{"formula": "amorphous SiO2 film surface with an areal OH density of 4.1/nm²", "case": "reaction O-[C4H12NSi]* + Ti(NMe2)4 → O-Ti(NMe2)3* + [C4H12NSi]NMe2 (Ti(NMe2)4 = tetrakis(dimethylamido)titanium) at a full inhibitor layer of bis(dimethylamino)dimethylsilane (bound by SiMe2(NMe2)2 + H* → SiC4H12N* + C2H7N; 2.1 per nm²), less one molecule per cell,, lateral cell area 1.45 nm², under 10 Pa of gas", "xc": "transition-state theory on rev-vdW-DF2//r2SCAN+rVV10", "remark": "not checked against measurements; a higher saddle may lie on the way; an unconfirmed saddle; one patch of a glass that a learned potential made; the reference layer relaxed to a lower form; the slab has a lower form; with estimated vibrations", "log10 of the net turnover frequency in s⁻¹ at 150 °C, neglecting competing reactions": -14.5, "log10 of the net turnover frequency in s⁻¹ at 250 °C, neglecting competing reactions": -12.4, "log10 of the net turnover frequency in s⁻¹ at 350 °C, neglecting competing reactions": -10.9}